DFT results

When H interstitial in amorphous Ga-Zn-O (Ga:Zn = 1:5) (Zn–H–Zn bridge in charge state 0, bonds of 1.77 and 1.83 Å, min. H···O separation 2.49 Å) is calculated with r2SCAN (remark: a learned potential made the glass), the H Bader charge is -0.25 e.
When a top Ga atom (originally bonded to 3 F and 2 O) carrying 3 CH3 (the surface has 3 F fewer) on fluorine-passivated β-Ga2O3(010) with 11.6 fluorine atoms per nm² (A = 1.37 nm² per surface cell) is calculated with r2SCAN+rVV10 (remark: a state may be metastable; the surface is metastable, as it has a lower form), the Bader net atomic charge (NAC) of Ga is 1.41 e, the sum of the Bader charges of the ligands is -0.97 e, the outward movement of the Ga atom is 2.77 Å, the shortest bond length between the Ga atom and the surface is 2.05 Å and the remaining surface coordination of the Ga atom, ligands excluded is 1.
When the reaction OH* → H* + O* on W(110) is calculated with harmonic transition-state theory on RPBE//rev-vdW-DF2, the log10 of the forward rate constant in s⁻¹ at 200 °C is 9.6, the log10 of the forward rate constant in s⁻¹ at 300 °C is 10.2, the log10 of the forward rate constant in s⁻¹ at 400 °C is 10.7 and the log10 kb (s⁻¹ per site, unit coverages) at 300 °C is -1.8.
When an In atom (with a share of the trapped electrons; neighbours O at 2.08, 2.11, 2.29 and 2.32 Å; nearest metal In at 2.84 Å; 2.73 Å from the defect) at interstitial H (charge -1; as a hydroxyl; nearest metals In at 2.6 Å, In at 2.6 Å, In at 2.7 Å, Ga at 2.8 Å and Ga at 2.9 Å) in a-InGaO (In:Ga = 3:1) is calculated with r2SCAN ΔSCF (remark: not checked against measurements; a learned potential made the glass; it may ionize in a larger cell; metals trap two of the electrons, and in HSE06 such forms are almost never as stable as charge +1; without the cell's charged background, about 0.2 eV higher per unit of positive charge), the core-electron binding energy shift ΔCEBE of In 3d from the In mean in the defect-free film is -0.04 eV.
We ran optB86b-vdW on a bilayer of α-In2Se3-type In2S3 (fourfold side down) midway between AbBcA BaAcB and AbBcA CbBaC stacking (stacking order: bottom → top, anions: uppercase) (remark: not checked against measurements; rough, as the gap is nearly or fully closed; a layer's own planes slip at some shifts, so it may keep its form only by symmetry) and found that its potential step (top vacuum minus bottom vacuum) is -2593.7 mV.
We ran PBE0-D3(BJ)//ωB97X-D3(BJ) on the gas-phase ion-pair formation e⁻ + 2-C5F8 → CF3CF2CCCF2⁺ + F⁻ + e⁻ (parent molecule: octafluoro-2-pentyne) (remark: not checked against measurements) and found that its minimum energy thermochemically required for the reaction at 0 K is 10.08 eV.
We ran RPBE//rev-vdW-DF2 on the (100) surface of TiSi (Pnma) (outer planes as cut: Ti/Si/Si/Ti at depths of 0.0/0.9/1.4/2.3 Å, axes: 6.5 × 3.6 × 5.0 Å) (remark: not checked against measurements) and found that its surface energy is 2.19 J m⁻².
When the point defect B_i in AlN (aluminium nitride) (defect charge +3, conc. 1E20 cm-3, temp. 300 K, relaxation-time approx., w/o free-carrier scattering) is calculated with r2SCAN + T-matrix and Boltzmann transport (remark: this method missed its lab check on dopants that give free carriers; the defect's scattering is probably a little low), the vibrational frequency below which modes carry 50% of the phonon heat flux is 2.8 THz and the mean free path below which phonons carry 50% of the heat is 880 nm.
When an O atom (bonded to H and C; donating an H bond to O) of intact adsorbed acetic acid on p(2×1)-O/Mo(110) (0.5 ML, threefold hollow) (adsorbed at an areal density of 0.89/nm²) is calculated with RPBE ΔSCF on r2SCAN+rVV10 geometries (remark: not checked against measurements), the XPS chemical shift of O 1s vs. O bonded to H and C in the free AcOH molecule, corrected by adding the adsorbate-free surface's work function is -1.75 eV.
We ran HSE06 (partly with r2SCAN force constants) + T-matrix and Boltzmann transport on Hf on Si's site in zinc-blende GeSi (F-43m) (ordered model, neutral) (remark: the same calculation in r2SCAN missed its lab check; from a small supercell, whose images affect the defect strongly; the real, disordered material conducts heat much less well) and found that its κph (T = 300 K, n_def = 1 × 10¹⁷ cm⁻³) is 129 W/m·K, its lattice component of the thermal conductivity at 300 K with 1 × 10¹⁸ defects per cm³ is 113 W/m·K, its κ_lat(300 K) at a defect concentration of 1×10¹⁹ cm⁻³ is 74.0 W/m·K and its phonon thermal conductivity at 300 K and a defect density of 1 × 10²⁰ cm⁻³ is 31.8 W/m·K.
We ran ωB97X-D3(BJ) on gaseous MnCp⁻ (sextet, anion of: (cyclopentadienyl)manganese) and found that its Hirshfeld atomic charge of Mn is -0.32 e, its Hirshfeld charge on the Cp ligand is -0.68 e, its Hirshfeld spin population ρ_spin(Mn) is 4.91 and its cyclopentadienyl ligand spin population from Hirshfeld analysis is 0.10.
When the sublimation of crystalline Ir4F20 as intact molecules (hypothetical molecular crystal isostructural with its rhodium counterpart, space group P21/c, 2 formula units per primitive cell) is calculated with rev-vdW-DF2 (remark: this method missed its lab check on differences between like compounds), the ΔZPE of sublimation is -3.6 kJ/mol.
When the point defect Ca_Si in 4H-carborundum (at the k site of Si, total magnetic moment 1 μ_B for q = -1 and 0 μ_B for q = -2) is calculated with DD-r2SCAN (remark: such barriers missed their lab check, and real ones can be far lower), the classical barrier to electron trapping by the defect in charge state -1, from configuration-coordinate curves is 0.89 eV, the Marcus barrier for electron capture in charge state -1 is 0.92 eV and the Marcus barrier height for hole trapping at the defect with charge -2 is 0.90 eV.
We ran ωB97X-V on gaseous Ru(C2H5)(SiH3)(CO)2 and found that its net dipole moment is 3.49 D.
We ran PBEsol on randomly distributed substitutional Si on V sites in VSi2 (vanadium disilicide) (P6222, #180) (12.2 defects per 100 lattice sites, i.e. 37% of the V sublattice) (remark: the lattice partly rebuilt itself on relaxing; not fully relaxed) and found that its mass density is 4.11 g/cc and its volume change relative to the perfect crystal with the same number of lattice sites (uncertainty at least 0.5 percentage points) is 6.7 %.
We ran r2SCAN on r2SCAN+rVV10 geometries on a Mo atom (in Cl4Mo; bonded to 4 Cl, and to O of the surface) of the adsorbed product of the step O-H* + MoCl5 → O-MoCl4* + HCl on SiO2(101) (α-cristobalite, single SiOH: 4.9 nm⁻²) (adsorbed at an areal density of 0.61/nm²) (remark: the product may have lower forms; less sure, as electrons probably drifted into a level that the hole pulls down) and found that its QTAIM charge of Mo in the presence of the core hole, including the hole's charge is 1.87 e, its m_spin at the Mo site (core hole present) is 0.71 μB and its adsorbate Bader electron gain in the core-hole state (overstates charge transfer) is 0.37.
When the reaction Si(nBu)(OH)3 → C4H11O3Si* + H* (by O-H scission; Si(nBu)(OH)3 = butyltrihydroxysilane) on a-HfO2 (6.7 OH/nm²) (slab cell with a surface area of 1.19 nm²) is calculated with r2SCAN+rVV10 (remark: this method missed its lab check on barriers; one patch of a glass that a learned potential made; other bonds change too), the reaction barrier from the adsorbed state is 0.25 eV and the apparent activation energy relative to the separated reactants is -1.71 eV.
We ran PBEsol on Pt(111) under 3% of biaxial compression and found that its workfunction is 5.83 eV.
When the gas-phase reaction MoCl2(NH2)3 → MoCl2(NH2)2 + NH2 is calculated with a collision-limit estimate on r2SCAN-D4//PBE0-D3(BJ) (remark: not checked against measurements), the upper bound on log10(k∞/s⁻¹) at 200 °C is -10.0, the upper bound on log10(k∞/s⁻¹) at 300 °C is -4.8 and the upper bound on log10(k∞/s⁻¹) at 400 °C is -1.2.
We ran r2SCAN molecular dynamics on one impact of a neutral 15 eV Ar atom on rearranged amorphous Si3N4 with NH2 and NH groups (incident along the normal, aimed at a point 0.1 Å from the middle of the widest gap between the top atoms, on a line that passes 1.87 Å from H 2.1 Å below the top and 0.54 Å from N 3.1 Å below the top, slab at 0 K, depths below the host's highest atom, negative above it) (remark: one trajectory, not a mean; a learned potential made the glass) and found that its projectile–nearest-atom separation at 1.3 fs is 3.31 Å, its projectile–nearest-atom separation at 8.8 fs is 2.80 Å, its projectile–nearest-atom separation at 16.3 fs is 2.37 Å, its projectile–nearest-atom separation at 25.3 fs is 1.97 Å, its projectile–nearest-atom separation at 29.8 fs is 1.88 Å and its projectile–nearest-atom separation at 38.8 fs is 2.17 Å.
When vacancy-mediated Ag diffusion in Ru (ruthenium metal) (P63/mmc, #194) (on the Ru sublattice, in a pair with one Ru vacancy) is calculated with PBEsol on r2SCAN geometries (remark: not checked against measurements), the in-plane migration barrier, (001) plane is 2.40 eV, the upper limit on the migration energy for diffusion in all three dimensions is 2.44 eV, the E_saddle,max (solute hops) − E_min (solute–vacancy pair) is 1.48 eV and the Eb(solute–vacancy), with Eb > 0 for attraction is 0.43 eV.
We ran HSE06 ΔSCF on r2SCAN geometries on a Ga atom (neighbours O at 1.83, 1.84, 1.87 and 1.90 Å; nearest metal Ga at 2.87 Å; 2.75 Å from the defect) at interstitial H (charge +1; as a hydroxyl; nearest metals Ga at 2.5 Å, In at 2.7 Å, Ga at 2.8 Å, In at 3.1 Å and Ga at 3.2 Å) in amorphous phase of In-Ga-Zn-O with 1:4:1 cation stoichiometry (remark: not checked against measurements; a learned potential made the glass; without the cell's charged background, about 0.2 eV higher per unit of positive charge) and found that its core-electron binding energy shift ΔCEBE of Ga 2p from the Ga mean in the defect-free film is 0.14 eV.
We ran PBE0-D3(BJ)//ωB97X-D3(BJ) on the gas-phase dissociative electron attachment e⁻ + H2NCH2CH2NH2 → NH2CHCH2NH2 + H⁻ (parent molecule: ethylenediamine) (remark: not checked against measurements) and found that its minimum energy thermochemically required for the reaction at 0 K is 3.06 eV.
We ran HSE06 on the point defect P_O in alpha-aluminium oxide (global-minimum configuration found for each charge state) (remark: the supercell may bias an open shell's anisotropy; not checked against measurements) and found that its ε(0/-1) − E_VBM at ΔV/V = -1.5% (hydrostatic) is 4.477 eV, its ε(0/-1) − E_VBM at ΔV/V = +1.5% (hydrostatic) is 4.337 eV, its (0/-1) charge transition level above the VBM at -2% biaxial strain in the (001) plane is 4.498 eV, its (0/-1) charge transition level above the VBM at +2% biaxial strain in the (001) plane is 4.124 eV, its ε(0/-1) − E_VBM for the lowest-energy orientation under [100] uniaxial stress at -1% strain is 4.407 eV and its ε(0/-1) − E_VBM for the lowest-energy orientation under [100] uniaxial stress at +1% strain is 4.361 eV.
We ran ωB97M(2)//PBE0-D3(BJ) on the gas-phase reaction SnMe3(OMe) → SnHMe3 + HCHO (remark: not checked against measurements) and found that its ΔH‡ (298 K), one step is 219.5 kJ/mol.
When H2 adsorbed on a full inhibitor layer of aniline (bound by aniline + OH* → C6H6N* + H2O; 2.7 per nm²) on a-TiO2 (4.1 OH/nm²) (slab cell with a surface area of 1.46 nm²) is calculated with r2SCAN+rVV10 (remark: one patch of a glass that a learned potential made), the change in the cell's dipole moment on adsorption (positive if its positive end points outward) is 0.02 e Å, the ZPE correction to the adsorption energy is 0.06 eV and the harmonic entropy change of adsorption, ΔS_ads(250 °C, 1 bar) is -81 J/(mol K).
We ran HSE06 on r2SCAN+rVV10 geometries on zinc blende AlN with Ca on 16.7% of the cation sites and V on 8.33% of the cation sites (stress-free, one quasi-random Al36Ca8V4N48 cell) (remark: not checked against measurements) and found that its valence band edge relative to the wurtzite VBM, with levels aligned at the anions is 0.61 eV and its conduction-band offset relative to the wurtzite phase, aligned at the anions is -0.48 eV.
When Si-N bond breaking by H2O (HF-assisted, aqueous, Si3N4 cluster model SiF3-N(SiH3)2) (associative pathway, 3 additional explicit waters, etchant concentration 1 mol/L) is calculated with PBE0-D3(BJ)/SMD//B3LYP-D4 (remark: this method missed its lab check; a structure keeps a stray imaginary mode; ωB97M-V's Si-N barriers are far below those from measured etch rates), the effective activation Gibbs energy at 25 °C (maximum rise above the lowest preceding minimum, reactants included) is 66.6 kJ/mol and the log10 of the Eyring rate constant per bond (s⁻¹) at 25 °C and 1 M etchant is 1.1.
When an O atom (bonded to 2 In, 1 Ga and 1 Zn at 1.91 to 2.29 Å) in amorphous phase of In-Ga-Zn-O with 1:2:1 cation stoichiometry (non-defective cell, melt-quench realization 3) is calculated with HSE06 on r2SCAN geometries (remark: such values missed their lab check; a learned potential made the glass), the NQCC C_Q for ¹⁷O is -3.96 MHz.
We ran HSE06-D3(BJ)//r2SCAN+rVV10 on the reaction aniline → NHPh* + H* (by N-H scission) on amorphous MoO3 with 4.1 OH per nm² (a model of molybdenum's native oxide) (1.46 nm² cell) (remark: r2SCAN+rVV10 missed its lab check on barriers; a spin crossing wasn't calculated; its electronic state is in doubt; one patch of a glass that a learned potential made; the path was followed in a higher electronic state) and found that its apparent activation energy relative to the separated reactants is 0.32 eV.
When gaseous SiF(OH) (name: fluoro(hydroxo)silicon) is calculated with ωB97M-V//ωB97X-D3(BJ), the 2S+1 (ground state) is 1.
When the (H_i + v_Ga) complex in GaAs (gallium(III) arsenide) (charge -1, spin 1/2, about Cs symmetry, nucleus: As with 4 Ga at 2.45 to 2.47 Å, 4.14 Å from the atom with the most spin, mean of 2 alike) is calculated with PBEsol on HSE06 geometries (remark: probably depends on the cell's size; the isotropic part lacks core polarization; in a test radical the isotropic part was over 25% off the all-electron value), the isotropic hyperfine coupling to arsenic-75 is 6.79 MHz and the ⁷⁵As anisotropic hyperfine constant b (A∥ = a + 2b) is 9.51 MHz.